Formula & Space group & Method & Remark & Result \\
\hline
AgSr$_2$PH$_2$ & P6$_3$/mmc & r²SCAN+rVV10 & - & V/N 20.2 Å³/atom \\
LiSnTb$_{3}$Te$_{3}$ & Pm$\bar{3}$m, No. 221 & HSE & 4f levels left out & calculated VBM–CBM gap 0.00 eV \\